Formula  System  Theory  Remark  Energy of the initial configuration referenced to the lone neutral dangling bond, a free H$_2$ molecule and a hole at the Al$_{0.25}$Ga$_{0.75}$N VBM [eV]
threefold-coordinated N with a dangling bond (bonded to two Ga and one Al) near Si$_3$N$_4$/Al$_{0.25}$Ga$_{0.75}$N interfaces on polar Al$_{0.25}$Ga$_{0.75}$N faces  0.9 Å into the Al0.25Ga0.75N from interface 2, the N face, (000-1), of Al0.25Ga0.75N against Si3N4, total charge +1, reaction: N-H + H on an anion → bare N + H2  HSE06  one path at one site in one model; not checked against measurements  -6.18